According to ωB97X-D3(BJ), the gas-phase oxidative addition CoCl2 + CH3OH → CoH(CH3O)Cl2 has a first reactant's Hirshfeld charge on cobalt of 0.44 e, a bond distance d(O–H) (reactant 2, reacting bond) of 0.96 Å, a BO_Mayer(O–H) of the reacting bond in reactant 2 of 0.98 and a Hirshfeld partial charge on the O atom of the second reactant of -0.26 e.